Calculated properties

## Lu3PtAl3Ge2 [P-62m]
r2SCAN+rVV10 results
width of the hyperbolic range of photon energy: 0.00 eV
chroma C*: 2
lightness L*: 76
redness a*: 0.00
yellowness b*: -2
least plasma energy over polarisations: 3.00 eV

## Li2Ni2GaAlO6 [C2]
r2SCAN+U results
remark: without scattering by spins
lattice thermal conductivity along a at 300 K by the Boltzmann equation in r2SCAN+U: 10.28 W/(m K)
lattice thermal conductivity along b at 300 K by the Boltzmann equation in r2SCAN+U: 9.39 W/(m K)
lattice thermal conductivity along c at 300 K by the Boltzmann equation in r2SCAN+U: 8.50 W/(m K)
lattice thermal conductivity in its best direction at 300 K by the Boltzmann equation in r2SCAN+U: 10.29 W/(m K)
mean lattice thermal conductivity with one isotope of each element at 300 K by the Boltzmann equation in r2SCAN+U: 9.38 W/(m K)

## Nb6Mo5Ru [Immm]
r2SCAN results
resistivity at 300 K of a square wire 8 nm wide in r2SCAN, with any correction for spin-orbit coupling: 16.0 μΩ cm
Drude lifetime of the electrons at 300 K in r2SCAN, with any correction for spin-orbit coupling: 15.4 fs
phonon-limited resistivity at 77 K by Ziman's formula in r2SCAN, with any correction for spin-orbit coupling: 0.86 μΩ cm
plasma energy in r2SCAN, with any correction for spin-orbit coupling: 6.50 eV
rise of the phonon-limited resistivity with temperature at 300 K in r2SCAN, with any correction for spin-orbit coupling: 0.379 % per K
ratio of the highest to the lowest resistivity by direction in r2SCAN, with any correction for spin-orbit coupling: 1.19

## DyRu2B [Pnma]
r2SCAN results
remark: 4f levels left out
computed band gap: 0.00 eV

## MoSb14O24 [P1]
a calculation of effective masses (r2SCAN on HSE06's structure, without spin-orbit coupling) results
remark: or more
hole mass in the heaviest direction: 50 mₑ

## Fe2O2(TeO3) [P2_1/c], gap: own, wavelength: 365, period: 100, width: 30, height: 150
Meep, on r2SCAN+U results
wire-grid extinction ratio at 365 nm: 9.5 dB
wire-grid transmittance at 365 nm: 79 %

## Mn3Co8Si5 [Pm-3m]
r2SCAN results
bulk modulus: 238 GPa

## Ge5Te6 [R-3]
HSE06 results
volume: 31.4 Å³ per atom

## wolframite-type gallium tantalate, temperature: 300, mass of: Ga, mass: 54.9
Boltzmann equation in r2SCAN, with Ga's mass set to 54.9 results
mean lattice thermal conductivity at 300 K by the Boltzmann equation in r2SCAN, with one element's mass changed: 9.55 W/(m K)
lattice thermal conductivity in its best direction at 300 K by the Boltzmann equation in r2SCAN, with one element's mass changed: 11.62 W/(m K)
lattice thermal conductivity in its worst direction at 300 K by the Boltzmann equation in r2SCAN, with one element's mass changed: 6.84 W/(m K)
ratio of the best direction's lattice thermal conductivity to the worst's at 300 K by the Boltzmann equation in r2SCAN, with one element's mass changed: 1.70
mean lattice thermal conductivity with one isotope of each element at 300 K by the Boltzmann equation in r2SCAN, with one element's mass changed: 9.57 W/(m K)
mean width of the phonons, as a share of their frequency, at 300 K by the Boltzmann equation in r2SCAN, with one element's mass changed: 1.76 %

## CdAlSbTe [Pmn21]
HSE06 results
formation energy: -0.43 eV per atom

## Ba2O(SeO4) [C2/m], gap: HSE06, wavelength: 589, thickness: 500
r2SCAN results
computed Kane energy of the transition across the least direct gap: 0.23 eV

## Sr2BiRhO6(001) surface [C2/m]
r2SCAN results
surface energy: 0.95 J/m²

## Cd2In2O5 [R3m]
r2SCAN results
shear modulus: 27 GPa
Young's modulus: 75 GPa

## Sc2TiN3 [I4/mmm]
r2SCAN results
spread of the superconducting gap over the Fermi surface in r2SCAN, with any correction for spin-orbit coupling: 319 %
London penetration depth without defects in r2SCAN, with any correction for spin-orbit coupling: 47 nm
coherence length without defects in r2SCAN, with any correction for spin-orbit coupling: 506 nm
product of λ and the phonons' mean square energy in r2SCAN, with any correction for spin-orbit coupling: 841 meV²
logarithmic mean energy of the phonons that couple in r2SCAN, with any correction for spin-orbit coupling: 34.7 meV
thermodynamic critical field at 0 K: 11 mT

## NiTa8C4S8 [P-3m1]
r2SCAN results
bulk modulus: 105 GPa

## Sr2Ga2I(0001) surface [P6_3/mmc]
r2SCAN+rVV10 results
work function: 3.38 eV